Computed values

r2SCAN predicts that SrAl2O(BO3)2 in R-3c, No. 167 has an average on-site force constant of Sr of 110 N/m, an average on-site force constant of Al of 477 N/m, an average on-site force constant of B of 650 N/m and an average on-site force constant of O of 367 N/m.
r2SCAN predicts that YMg2Cr3S8 in R-3m, No. 166 (at T = 300 K) has a median free path of the heat carriers of 110 nm, a median heat-carrier speed of 2.8 km s⁻¹ and a median phonon scattering time for heat-carrying modes of 34 ps.
r2SCAN+U gives Ba3MnSb2O9 in C2/c, No. 15 (at T = 300 K) a lattice thermal conductivity κ_L of 1.7 W/(m K), a lattice thermal conductivity without isotope scattering of 1.7 W/(m K), a κ_L at 100 nm grain size of 1.6 W/(m K), a lattice thermal diffusivity of 0.75 mm²/s, a volumetric specific heat at constant volume of 2.30 MJ/(m³ K) and a heat-capacity-weighted anharmonic phonon linewidth as a percentage of frequency of 3.5.
r2SCAN+rVV10 gives In5Cl9 in R-3c (remark: has imaginary modes; without LO-TO splitting) a maximum zone-center phonon frequency (no LO-TO splitting) of 309 cm^-1.
r2SCAN gives La2YScO6 in P21/c, No. 14 a root-mean-square displacement of lanthanum atoms along a at 298 K of 0.076 angstrom, an rms vibrational amplitude of La in the b direction at 298 K of 0.073 angstrom, a √⟨u_c²⟩ of La at 298 K of 0.079 angstrom, a root-mean-square displacement of yttrium atoms along a at 298 K of 0.065 angstrom, an rms vibrational amplitude of Y in the b direction at 298 K of 0.064 angstrom and a √⟨u_c²⟩ of Y at 298 K of 0.067 angstrom.
r2SCAN gives La3WO6(BO3) in P63, No. 173 (remark: signs depend on the cell's orientation) an e14 component of the piezoelectric stress tensor of -0.14 C/m², an e15 component of the piezoelectric stress tensor of 0.46 C/m², an e31 component of the piezoelectric stress tensor of 1.71 C/m² and an e33 component of the piezoelectric stress tensor of 2.78 C/m².
r2SCAN+SOC gives electrons in PbCdOCl2 in P21/c a maximum PF/τ at 300 K of 7.8 ×10¹⁰ W/(m K² s), a maximum PF/τ at 600 K of 15 ×10¹⁰ W/(m K² s) and a maximum PF/τ at 900 K of 17 ×10¹⁰ W/(m K² s).
r2SCAN+rVV10 predicts that Pb2CdI6 in P-31m has an average on-site force constant of Pb of 56 N/m, an average on-site force constant of Cd of 44 N/m and an average on-site force constant of I of 44 N/m.
r2SCAN gives V in Im-3m, No. 229 a T_c (μ* = 0.10) of 28 K and a T_c (μ* = 0.16) of 22 K.
r2SCAN predicts that BaMo3Se3 in P63/m, No. 176 has a d_NN(Mo–Mo) of 2.63 angstrom, a shortest Mo–Se bond length of 2.68 angstrom and a shortest Ba–Se bond length of 3.38 angstrom.
r2SCAN gives the O 1s core level of Ca3SiO in Imma (reference: IrO2, in space group 136) a binding energy below the valence band edge of 530.52 eV, a core-electron binding energy shift (ΔCEBE) of 0.52 eV, an initial-state contribution to the core-level shift of -0.55 eV and a final-state screening contribution to the chemical shift of 1.07 eV.
HSE06+SOC gives electrons in ZnInGaSe4 in I-4, No. 82 a maximum PF/τ at 300 K of 1.6 ×10¹⁰ W/(m K² s), a maximum PF/τ at 600 K of 4.3 ×10¹⁰ W/(m K² s) and a maximum PF/τ at 900 K of 7.6 ×10¹⁰ W/(m K² s).